Simulation summary

## wurtzite AlN in P63mc, beryllium–carbon complex (Be_Al–C_N), in its lowest form at each charge
DFT-r2SCAN results
remark: not checked against measurements
(0/−1) thermodynamic transition level above the valence band edge: 1.23 eV
∂(ε(0/-1) − E_VBM)/∂P: -2 meV/GPa
∂(E_CBM − ε(0/-1))/∂P: 45 meV/GPa

## SiCl3OCH3* → SiCl2OCH3* + Cl* elementary reaction on Si-terminated ZrSi2 ((021) facet, axes c < a < b)
optB88-vdW//rev-vdW-DF2 results
remark: the same calculation in rev-vdW-DF2 missed its lab check; an adsorbed state has a lower form, perhaps behind a barrier; the saddle is mainly another motion than the bond's breaking
forward activation barrier from the adsorbed reactant: 0.25 eV

## TiN in Fm-3m, (100) cleavage through a layer of substitutional C on N sites, 2.79 C per nm² or 1 per 4 primitive cells of the plane, neutral cell, cut between atomic planes 2.12 Å apart, with Ti and N outermost on both sides
RPBE on rescaled r²SCAN geometries results
remark: not checked against measurements
E_seg per C atom (bulk → relaxed cleavage surface, negative values weaken cohesion): 0.24 eV
relative change in relaxed W_sep vs. the pure crystal: 5.2 %
energy per unit cross-sectional area to cleave into two relaxed surfaces: 2.15 J m-2

## amorphous ternary oxide containing gallium and zinc in a mole ratio of 1 to 2, O atom (of those within 4 Å) whose 1s level changes most at an O vacancy holding one H (charge +1)
HSE06 ΔSCF on r²SCAN geometries results
remark: not checked against measurements; a learned potential made the glass; without the cell's charged background, about 0.2 eV higher per unit of positive charge; some sites include a lasting rearrangement of the glass
O 1s ⟨ΔEb⟩ over 21 sites (zero at the mean O binding energy of the film without defects): 0.21 eV
O 1s chemical shift with respect to the average O 1s binding energy in the defect-free film, lowest of 21 sites: -0.65 eV
highest O 1s core-level shift among 21 sites, relative to the mean O 1s binding energy of the defect-free film: 1.02 eV
relative O 1s binding energy (O mean in the defect-free film set to zero), mean across the 5 sites with 1 Ga + 2 Zn coordination: -0.04 eV
relative O 1s binding energy (O mean in the defect-free film set to zero), mean across the 10 sites with 1 Ga + 3 Zn coordination: 0.23 eV

## m-ZrO2, titanium–vacancy complex (Ti_Zr–v_O), charge -1, spin 1/2, on the O site with 3 Zr at a mean 2.09 Å, about C1 symmetry, nucleus: Zr with 6 O at 2.04 to 2.29 Å, 3.36 Å from the atom with the most spin
DD-PBE0 on HSE06 geometries results
N↑ − N↓ in the atom's Voronoi cell: -0.054 electrons

## O-site N with added H close to the a-Al2O3/a-InGa3Zn2O8 interface, 6.3 Å into the amorphous InGa3Zn2O8 from interface 1
TASK results
remark: one site in one model; one charge is only metastable; the glass itself may hold the carrier; the passivant doesn't stay bonded at the defect; includes a wider rearrangement of the stack; an unsure charge correction; the same calculation in HSE06 missed its lab check
Et − Ev (+4/+3), a-InGa3Zn2O8: 2.99 eV

## c-BN, iron on the boron site (Fe_B), net spin 4 μB at charge +1 and 5 μB at charge 0, in a metastable form at charge +1
DFT-r2SCAN results
remark: a lower electronic state was found; such values missed their lab check
relaxation energy in charge state +1, from the equilibrium geometry of charge state 0: 0.37 eV
Huang-Rhys parameter for charge state +1, from the relaxed geometry of charge state 0: 3.7
ħΩ (charge +1, +1/0 configuration coordinate): 80 meV
relaxation energy in charge state 0, from the equilibrium geometry of charge state +1: 0.44 eV
Huang-Rhys parameter for charge state 0, from the relaxed geometry of charge state +1: 4.1
ħΩ (charge 0, +1/0 configuration coordinate): 90 meV

## hexagonal GaN, cobalt on the gallium site (Co_Ga), charge +1, spin 5/2, about C3v symmetry, nucleus: N with 1 Co at 1.90 Å and 3 Ga at 1.99 Å, 1.9 Å from the atom with the most spin
DD-PBE0 on HSE06 geometries results
¹⁴N isotropic hyperfine coupling constant: 7.16 MHz
dipolar hyperfine coupling T of ¹⁴N (A∥ = A_iso + 2T): 1.61 MHz
quadrupolar coupling constant CQ for nitrogen-14: 0.07 MHz
N↑ − N↓ in the atom's Voronoi cell: 0.364 electrons

## one S atom on free-standing graphene with a divacancy whose 4 rim atoms are replaced by N, where it lands
rev-vdW-DF2 on r²SCAN+rVV10 geometries results
remark: the spin state depends on the k-mesh
total magnetic moment: 0.29 Bohr magnetons

## N vacancy plus F close to the interface between SiO2 and a polar face of GaN, 5.9 Å into the GaN from interface 2, the N face, (000-1), of GaN against SiO2
DFT-HSE06 results
remark: one site in one model; an unsure charge correction; not checked against measurements
Eb (>0 bound) vs. interstitial F at 4.9 Å in GaN, EF = E_VBM(GaN): 6.79 eV

## the reaction Ir(EtCp)(cod)* → Ir(cyclo[C(CHCH3)CHCHCHCH])(cod)* + H* on Ir(211) precovered with 7.7 O per nm², 1.82 nm² cell, cod: 1,5-cyclooctadiene
optB88-vdW//rev-vdW-DF2 results
remark: the same calculation in rev-vdW-DF2 missed its lab check on clean surfaces' barriers
forward activation barrier from the adsorbed reactant: 1.30 eV

## amorphous phase of In-Ga-Zn-O with 2:3:1 cation stoichiometry, O atom (bonded to 3 Ga; 3.82 Å from the defect) at an O vacancy (charge +2; the missing O was bonded to 1 In, 1 Ga and 1 Zn; nearest metals Zn at 2.3 Å, In at 2.4 Å, Ga at 2.6 Å, In at 3.0 Å and In at 3.2 Å)
LAK on r²SCAN geometries results
remark: such values missed their lab check; a learned potential made the glass; includes a lasting rearrangement of the glass
¹⁷O C_Q: 4.65 MHz

## layered hexagonal (held flat) GaN with Zn on 16.7% of the cation sites and Hf on 16.7% of the cation sites, clamped to the wurtzite phase's (0001) plane at -2% biaxial strain, one quasi-random Ga32Zn8Hf8N48 cell
DFT (LDA) results
remark: the same calculation in HSE06 missed its lab check
calculated Eg (counting any defect levels): 1.50 eV

## H loss from cyclo[CH2CH2CH2CH2CH2CH]* to the surface, giving cyclo[CH2CH2CH2CH2CHCH]* + H*, on Si/Ti-terminated Ti5Si3(0001)
harmonic transition-state theory on optB88-vdW//rev-vdW-DF2 results
remark: the same calculation in rev-vdW-DF2 missed its lab check on barriers; the program warned about an electronic state
log₁₀ of the forward rate constant kf (s⁻¹) at 200 °C: 4.5
log₁₀ of the forward rate constant kf (s⁻¹) at 300 °C: 6.0
log₁₀ of the forward rate constant kf (s⁻¹) at 400 °C: 7.1
300 °C reverse rate constant per site at unit coverages, log10(k/s⁻¹): -0.8

## Zn4SeS3 in P-43m, bismuth on the zinc site (Bi_Zn), an ordered alloy
r²SCAN with HSE06 band edges results
upper limit of the stable charge-state range: 1 e
lowest charge state that is stable: -1 e

## transition state of the gas-phase abstraction Pt(MeCp)(CH3)3 + CF3 → Pt(cyclo[C(CH2)CHCHCHCH])(CH3)3 + CHF3, doublet path
ωB97X-D3(BJ) results
absolute value of the imaginary frequency: 1695 cm⁻¹
Σq_Hirshfeld (atoms of reactant 1): 0.06 e
total spin population on the atoms of the first reactant: 0.47